Calculated properties

Q: What does HISS give for the neutral V_Te defect in Sc5Ge2Te2 [Cmce] (supercell of 36 atoms)?
A: The density of states within about 0.4 eV of the Fermi energy is 0.663 states/eV per atom.